Simulation summary

formula, space group, method, remark, result, observed
CuFeSe2, "Pna21, orthorhombic", r2SCAN+rVV10, -, "calculated smallest direct band-gap energy Eg,dir 0.51 eV", -
NaSbTeSe, "Pm, monoclinic", HSE06+D3, -, magnetic moment 0.00 μB per atom, -
RbNaCu6S4, "P-1, triclinic", r2SCAN meta-GGA, -, atomic volume 17.5 A^3/atom, -
LiMoF4, P2/c, HSE06 hybrid DFT, -, ΔEf -2.69 eV per atom, -
Mn3W2Br12, "C2/m, monoclinic", r2SCAN+U+rVV10, the magnetic order is undecided, magnetic moment 0.88 μB per atom, -
HfTa4C5, "I4/m, tetragonal", DFT (PBE), -, density ρ 13.98 g/cc; formation energy with respect to competing phases 1 meV atom⁻¹; cohesive energy (E_coh) 8.50 eV per atom; total DOS at the Fermi energy 0.30 per eV per atom, -
RbBi2BrF6, "P-3m1, trigonal", DD-r2SCANH with spin-orbit coupling, -, difference between the lowest direct and fundamental band gaps (E_dir − Eg) in DD-r2SCANH 0.10 eV, -
LiLaSnP2, "P21/m, monoclinic", r2SCAN meta-GGA, -, atomic volume 22.9 A^3/atom, -
Rb2P3, "Fmmm, orthorhombic", r2SCAN+rVV10, -, density ρ 2.81 g/cc; formation energy with respect to competing phases -46 meV atom⁻¹; cohesive energy (E_coh) 3.03 eV per atom, -
MnO2, "Pa-3, cubic", r2SCAN meta-GGA, -, ΔEf -1.84 eV per atom, "MnO2 (phase not stated): formation enthalpy -519.7 kJ/mol, or -1.795 eV/atom (298 K)"
RhZn, "Pm-3m, cubic", r2SCAN+rVV10, -, density ρ 10.62 g/cc; formation energy with respect to competing phases -41 meV atom⁻¹; cohesive energy (E_coh) 4.19 eV per atom; total DOS at the Fermi energy 0.46 per eV per atom, -
LaRh3B2, P6/mmm, r2SCAN meta-GGA, -, ΔEf -0.72 eV per atom, -
AlSeCl, "Pnma, orthorhombic", HSE06 hybrid DFT, -, calculated band-gap energy 4.61 eV, -
CsMnVO4, "P1, triclinic", r2SCAN+U, -, density ρ 3.44 g/cc; formation energy with respect to competing phases 38 meV atom⁻¹, -
ZnTe, P6422, DFT (PBE), -, density ρ 6.02 g/cc; formation energy with respect to competing phases 151 meV atom⁻¹; cohesive energy (E_coh) 2.08 eV per atom, "ZnTe (F-43m): density 5.51 g/cm³ (300 K), cohesive energy 2.25 eV per atom (298 K)"
NiO2, "Pnnm, orthorhombic", r2SCAN meta-GGA, -, density ρ 5.89 g/cc; cohesive energy (E_coh) 4.24 eV per atom; total DOS at the Fermi energy 0.21 per eV per atom, -
La3Re2N6, I4/mmm, r2SCAN meta-GGA, -, ΔEf -1.12 eV per atom, -
Na3Ga2Bi3, "Cmcm, orthorhombic", r2SCAN+rVV10, -, density ρ 6.06 g/cc; formation energy with respect to competing phases 54 meV atom⁻¹; cohesive energy (E_coh) 2.39 eV per atom; total DOS at the Fermi energy 0.167 per eV per atom, -
KUVO6, "Cmme, orthorhombic", r2SCAN meta-GGA, -, density ρ 3.94 g/cc; formation energy with respect to competing phases 48 meV atom⁻¹; cohesive energy (E_coh) 5.99 eV per atom, -
Li6NICl2, C2/m, HSE06 hybrid DFT, -, ΔEf -1.20 eV per atom, -
orthorhombic PbCl2, -, "G0W0@r2SCAN, before the exciton", -, calculated fundamental gap from G0W0 without electron–hole interaction 5.60 eV, -
Lu2CoRhO6, "P21/c, monoclinic", HSE06 hybrid DFT, -, ΔEf -2.40 eV per atom, -
Bi4O5Se, "P2/c, monoclinic", r2SCAN+rVV10, -, magnetic moment 0.00 μB per atom, -
ThCr2Si2-type CeNi2As2, -, r2SCAN meta-GGA, the magnetic order is undecided, magnetic moment 0.00 μB per atom, -